crystal	symmetry	system	method	remark	result
reconstructed clean monoclinic HfO$_{2}$(001) after replacing O with S at a density of 8.5 per nm²	-	recoil ejection of HfS4 from the surface, single trajectory, E$_{recoil}$ = 17.59 eV, HfS$_{4}$ with its bridging ligands kicked collectively along the outward normal, 2 Hf–O + 7 S–Hf bonds to the surface, Hf depth 1.38 Å below the top atom, cell area 1.06 nm², 0 K, leaving fragment = kicked atoms + ligands still attached − any lost	r2SCAN molecular dynamics	-	height gained by the departing fragment at t = 16.07 fs 0.52 angstrom; height gained by the departing fragment at t = 35.16 fs 1.04 angstrom; height gained by the departing fragment at t = 57.25 fs 1.52 angstrom; height gained by the departing fragment at t = 86.79 fs 2.03 angstrom; height gained by the departing fragment at t = 119.79 fs 2.52 angstrom; height gained by the departing fragment at t = 140.79 fs 3.01 angstrom
amorphous Ga-Zn oxide (Ga:Zn = 5:1)	-	O atom (bonded to 3 Ga; 3.00 Å from the defect) at an O vacancy (charge 0; the missing O was bonded to 3 Ga; nearest metals Ga at 1.5 Å, Ga at 1.6 Å, Ga at 2.1 Å, Ga at 3.6 Å and Ga at 3.7 Å)	r2SCAN	such values missed their lab check; a learned potential made the glass	C_Q(¹⁷O) 6.13 MHz; electric field gradient asymmetry parameter 0.41
the reaction HCHO* → HCO* + H* on Rh(111) precovered with 1.9 (Cp) per nm²	-	1.57 nm² cell	harmonic transition-state theory on r2SCAN+rVV10//rev-vdW-DF2	the same calculation in rev-vdW-DF2 missed its lab check on clean surfaces' barriers; any barrier to entering the layer is left out; the slab's lower magnetic state isn't used	base-10 logarithm of the reaction probability per incident gas molecule at 300 °C, if not blocked by the layer 0.0
Si(111) with one chemisorbed hydrogen atom on every atop site	-	one impact of a neutral 25 eV Ar atom, θ = 0°, impact point 0.1 Å from the uppermost Si atom, impact parameter 0.10 Å to an H at +1.5 Å and 0.10 Å to an Si at 0 Å relative to the top, T$_{s}$ = 0 K, depth positive below the highest host atom, negative above	r2SCAN molecular dynamics	one trajectory, not a mean	projectile depth d(t = 35.1 fs) -1.32 angstrom; projectile depth d(t = 46.7 fs) -0.71 angstrom; projectile depth d(t = 112.8 fs) 0.03 angstrom; projectile depth d(t = 195.2 fs) -0.27 angstrom; projectile depth d(t = 273.1 fs) -2.14 angstrom; projectile depth d(t = 308.8 fs) -3.39 angstrom
amorphous SiO2 with 4.1 OH per nm²	-	reaction (O)2Zr(C5H5)(NMe2)* + H2O → (O)2Zr(C5H5)(OH)* + HNMe2 (co-reactant's ligand exchange; following O-H* + ZrCp(NMe2)3 → O-Zr(C5H5)(NMe2)2* + HNMe2 and then O-H* + O-Zr(C5H5)(NMe2)2* → (O)2Zr(C5H5)(NMe2)* + HNMe2; the grafted Zr is bonded to two O of the surface), 1.45 nm² cell	r2SCAN+rVV10	one patch of a glass that a learned potential made; the reference surface relaxed to a lower form	TS bond length of the new H-N bond 1.43 angstrom; TS bond length of the new Zr-O bond 2.32 angstrom; saddle-point distance R(O···H) of the bond broken in the reaction 1.11 angstrom; saddle-point distance R(Zr···N) of the bond broken in the reaction 2.20 angstrom; lower bound for the imaginary frequency ν‡ at the saddle point 470 cm⁻¹
wurtzite AlN	P63mc	C on N's site next to S on N's site, charge +1, spin 1/2, about Cs symmetry, nucleus: N with 4 Al at 1.87 to 1.90 Å, 3.07 Å from the atom with the most spin, mean of 2 alike	HSE06	-	integrated p spin density inside the atomic PAW sphere 0.029 electrons
the gas-phase ligand exchange Rh(CH3)F5 + Al(CH3)3 → Rh(CH3)2F4 + Al(CH3)2F	-	-	CCSD(T)//ωB97X-D3(BJ)	not checked against measurements; a large T1 diagnostic; a species has a lower, rearranged form; a species is a high-lying quartet, not what would really form	enthalpy change from reactants to products at 298 K -418.5 kJ/mol
amorphous In-Zn oxide (In:Zn = 1:1)	-	In atom (bonded to 5 O; to 4 O without the defect; 3.03 Å from the defect) at an O vacancy (charge +2; the missing O was bonded to 2 In and 2 Zn; nearest metals Zn at 2.1 Å, In at 2.3 Å, Zn at 2.5 Å, In at 3.0 Å and In at 3.6 Å)	r2SCAN	such values missed their lab check, which had only other elements; a learned potential made the glass; includes a lasting rearrangement of the glass	indium-115 quadrupolar coupling C_Q -336 MHz; electric field gradient asymmetry parameter 0.72
gaseous SOCl2	-	name: thionyl chloride	binary-encounter-Bethe (BEB) theory on Hartree-Fock orbitals with an ωB97M-V threshold	this method missed its lab check	peak total electron-impact ionisation cross-section 9.73 Å²
reaction Zr(cyclo[C(CH2)CHCHCHCH])(CH3O)(MeCp)(CH3)* → Zr(CH3O)(MeCp)(CH3)* + cyclo[C(CH2)CHCHCHCH]* on Al-terminated D023-ZrAl3(110)	-	-	harmonic transition-state theory on optB88-vdW//rev-vdW-DF2	the same calculation in rev-vdW-DF2 missed its lab check on barriers; the saddle is mainly another motion than the bond's breaking	log10(k$_{f}$/s⁻¹) at 200 °C -0.6; log10(k$_{f}$/s⁻¹) at 300 °C 1.7; log10(k$_{f}$/s⁻¹) at 400 °C 3.3; log10 of the backward rate constant in site⁻¹ s⁻¹ at 300 °C and unit coverages -2.0
the reaction MoCp(CO)2(NO)* + O* → MoCp(CO)(NO)* + CO2* on Mo(321) precovered with 10.8 O per nm²	-	1.67 nm² cell	r2SCAN+rVV10//rev-vdW-DF2	the same calculation in rev-vdW-DF2 missed its lab check on clean surfaces' barriers; the barrier may be too high, as the path starts above the reactants' lowest state; the layer rearranges into a higher form than its reference, and a lower one may exist	activation energy E$_{a}$ (reference: reactants adsorbed separately) 3.07 eV
TiN(001)/monoclinic ZrO$_{2}$(010)/TiN(001) capacitor with excess oxygen (5.5 atoms/nm²)	-	O atom (bonded to 1 Ti at 1.92 Å and 2 Zr at 2.02 to 2.27 Å; 2.8 Å from the defect's centre; 2.1 Å into the monoclinic ZrO2(010) from the electrode's outer plane) at C on N's site (in the electrode's outer plane) in a stack	r2SCAN	one small model of the interface	net atomic charge of O from Bader analysis of the ground state -1.23 e; electron gain Δn at the core-hole site (bands within ~1 eV of E$_{F}$) 0.00
H_i in a-In-Ga-Zn-O (In:Ga:Zn = 4:1:1)	-	model 7 (174 atoms/cell)	HISS + transition-state theory with r2SCAN prefactors	a learned potential made the glass; the activation energy is too high, to judge by measurements; corrected for the glass's own relaxation	log10 of the defect diffusivity in cm²/s, charge +1, 100 °C -15.7; log10 of the defect diffusivity in cm²/s, charge +1, 200 °C -12.6; log10 of the defect diffusivity in cm²/s, charge +1, 300 °C -10.6; log10 of the defect diffusivity in cm²/s, charge +1, 400 °C -9.2
Si0.5Ge0.5(100)-(2×1), with one F on each dimer atom	-	etch step F2(g) → F (on a further Ge and a further Ge) + F (on the site's own Ge), with the surface's Ge-Ge and Ge-F parted, and Ge-F formed (the first reaction of F2 near the Ge-Ge back bond of (*Ge)(*Si)GeF2; once the site has reacted with 1 F2), at a site with one Ge that starts bonded to F at 1.72, F at 1.78, Si at 2.40 and Ge at 2.43 Å, 1.22 nm² cell	r2SCAN+rVV10	its k-points omit Γ, so the gap may be too wide; one random arrangement of the alloy	pre-reaction highest occupied energy level of the slab with respect to vacuum -7.05 eV; lowest unoccupied level of the slab relative to the vacuum level before reaction -5.56 eV
β-silicon nitride	-	technetium incorporated on the silicon sublattice, charge 0, spin 1/2, about Cs symmetry, nucleus: Tc with 4 N at 1.87 to 2.02 Å, part of the defect and with the most spin	PBEsol on HSE06 geometries	transition-metal guests' couplings missed their lab check; the orbital term is left out, and may be large	isotropic hyperfine coupling constant a$_{iso}$ of ⁹⁹Tc -199 MHz; ⁹⁹Tc dipolar hyperfine constant b (A∥ = a + 2b) -117 MHz
non-crystalline In–Ga–Zn oxide with [In]:[Ga]:[Zn] = 3:2:1	-	O atom (bonded to 3 Ga; 3.33 Å from the defect) at an O vacancy (charge +2; the missing O was bonded to 2 In, 1 Ga and 1 Zn; nearest metals In at 2.3 Å, In at 2.3 Å, Ga at 2.3 Å, Zn at 2.4 Å and Ga at 3.6 Å)	r2SCAN	not checked against measurements; a learned potential made the glass; includes a lasting rearrangement of the glass; without the cell's charged background, about 0.2 eV higher per unit of positive charge; with the core hole its sign may differ	initial-state contribution to the O 1s binding energy shift from the average over O atoms in the defect-free film 0.68 eV; initial-state oxygen 1s core-electron binding energy minus that of the same atom without the defect 0.46 eV
(La, Ga) co-substituted perovskite BaTiO$_{3}$ (2 La on Ba sites and 2 Ga on Ti sites per 8 formula units)	-	single SQS supercell, relaxed to zero stress, Cm symmetry, pseudocubic lattice with a ≤ b ≤ c, monodomain at 0 K, strain clamped	PBEsol	the same calculation in r2SCAN+rVV10 missed its lab check; the cell is polar, so this may be a frozen ferroelectric's response	min. principal dielectric constant (static) 56.2; second-largest eigenvalue of the total (electronic + ionic) dielectric tensor 75.5; largest principal static dielectric constant 267
IGZO (InGaZnO$_{4}$)	P2/m	tungsten incorporated on the indium sublattice adjacent to lithium incorporated on the zinc sublattice, Ga and Zn ordered in rows, charge 0, spin 1, on the In site with 6 O at a mean 2.19 Å, about C1 symmetry	PBEsol on HSE06 geometries	sensitive to the k-mesh	net spin magnetization summed over all Ga sites 0.03 electrons; net spin magnetization summed over all In sites 0.13 electrons; net spin magnetization summed over all Li sites 0.00 electrons; net spin magnetization summed over all O sites 0.52 electrons; net spin magnetization summed over all W sites 1.30 electrons; net spin magnetization summed over all Zn sites 0.02 electrons
wet-etch step in which aqueous HF$_{2}$⁻ breaks the Zr-O bond of the ZrO$_{2}$ cluster model Zr(OH)$_{3}$-OZr(OH)$_{3}$	-	1 M etchant, 6 more waters treated explicitly, bond from the metal to the incoming group forms first	ωB97M-V/C-PCM//B3LYP-D4	this method missed its lab check; the metal has fewer neighbors than in many solids, so may react far more easily than its film; the metal may hold too few waters; ωB97M-V's barriers on metals are below measured ones; forms with a further bridge, which can be much lower, were left out	ΔG‡ at 25 °C (maximum rise in G from the reactants or any prior minimum) 54.6 kJ/mol; common logarithm of the transition-state theory (TST) rate per bond per second in 1 molar etchant at 25 °C 3.2
iron monoaluminide (FeAl)	Pm$\bar{3}$m	pure shear stress on the (112) plane in the [$\bar{1}$$\bar{1}$1] direction	PBEsol	the same calculation in r2SCAN missed its lab check; in r2SCAN an instability sets in before the peak	τ$_{ideal}$ (true shear stress, first peak) 12.7 GPa
reaction Ir(MeCp)(cod)* → Ir(cod)* + (MeCp)* on Ir(211) precovered with 7.7 CO per nm²	-	1.82 nm² cell, cod: 1,5-cyclooctadiene	RPBE//rev-vdW-DF2	no saddle, and the path may rise further; the reactant is unbound in this method, so this means little	energy barrier of the proposed pathway from the adsorbed reactant 3.81 eV
clean ($\bar{1}$11)-oriented monoclinic ZrO$_{2}$ surface	-	O atom (bonded to C and Si) of intact adsorbed Si(OEt)4, surface coverage 0.75 nm⁻²	r2SCAN on r2SCAN+rVV10 geometries	-	Bader atomic charge q(O) in the electronic ground state -1.38 e; net Bader charge of the core-ionized oxygen atom, core-hole charge included -0.79 e; increase in the adsorbate's Bader electron population with the core hole (an overestimate of the charge transfer) 0.14
O_i in a-In-Ga-Zn-O (In:Ga:Zn = 3:1:2)	-	site hosting a peroxo group at defect charge 0, one O neighboring Zn at 1.99 Å and In at 2.29 and 2.36 Å, its partner In at 2.15 and 2.48 Å, Fermi level at the bottom of the conduction band, with respect to 1/2 O$_{2}$	HSE06	a learned potential made the glass; not checked against measurements, and a related check on crystals missed; a single hole may be bound too weakly; one site in one model	ΔE$_{f}$ (charge -1) 0.60 eV
ferroelectric Pca2_1 Hf$_{0.5}$Zr$_{0.5}$O$_{2}$(001) film sandwiched between Mo(110) electrodes under short-circuit conditions	-	8 cation planes thick, ordered alloy, bcc Mo strained to fit the film, abrupt single-domain model, polarization counted from cubic fluorite, with Hf in place of all the outermost cations at its top interface, polarized away from the top interface	PBEsol with a finer k-mesh on r2SCAN+rVV10 geometries	the same calculation in HSE06 missed its lab check	n-type SBH (polarization away from the interface) 1.31 eV; electron Schottky barrier height with polarization pointing toward the interface 1.40 eV; hole Schottky barrier height with polarization pointing away from the interface 2.73 eV; hole barrier Φ$_{h}$ at the interface with positive bound polarization charge 2.64 eV